At the DFT (r2SCAN) level, the (310) surface of CaNi8Zn4 (space group I4/mmm) (no spin) shows a surface formation energy of 1.69 J/m2.
According to r2SCAN+rVV10, Ba₉Zn₈C₄₈ (space group P-6m2) has an atomic volume of 15.1 A^3/atom.
According to DFT (r2SCAN), PaCo₄Te (space group R3m) has an atomic volume of 15.4 A^3/atom.
At the r2SCAN+rVV10 level, a neutral I vacancy in Ba5BiI5 (space group C2/m) shows a net moment change per monovacancy (ΔM_vac) of 0.00 μ_B.
According to r2SCAN+U, Ni4AlCrTi9O25 (space group P21) has a mass per unit volume of 4.23 g/cm^3 and an energy above the convex hull of competing phases of 38 meV per atom.
At the DFT (r2SCAN) level, TiNi₃ (space group R-3m) shows a compression modulus of 214 GPa.
According to r2SCAN+U, CoPdO₂ (space group C2/m) has a calculated min. direct gap of 0.82 eV.
At the DFT (r2SCAN) level, Nd₈SiO₄(AsO₄)₇ (space group I222) shows a compression modulus of 129 GPa.
At the r2SCAN+rVV10 level, the neutral Ag vacancy in Ag₂HgGeTe₂Se₂ (space group C2) (Ag-rich limit) shows an energy of formation of 0.24 eV.
At the r2SCAN+rVV10 level, tetragonal YC₂(110) (space group I4/mmm) shows a WF of 2.45 eV.
At the DFT (r2SCAN) level, La₆Ti₅TcSb₅AsO₃₆ (space group C2) (remark: the magnetic order is undecided) shows a magnetic moment per atom of 0.06 μB per atom.
According to r2SCAN+rVV10, vacancy-ordered double perovskite Cs₂SnI₆(331) has a surface formation energy of 0.17 J/m2.
At the DFT (r2SCAN) level, MnSi₂ (space group Cmce) shows an atomic volume of 13.0 A^3/atom.
At the DFT (r2SCAN) level, Mn₅Ga₂Al (space group I4/mmm) shows a heat of formation of -0.20 eV atom⁻¹.
According to r2SCAN+rVV10, W₃Te₂S₄ (space group C2/c) has a heat of formation of -0.62 eV atom⁻¹.
According to DFT (r2SCAN), La7Cu6RhO21 (space group P-1) has a magnetic moment per atom of 0.06 μB per atom.